Simulation summary

- VPtSe₄ (#12), sheet, N = 2 layers: HSE06+D3(BJ) largest spin moment on one atom 1.315 μB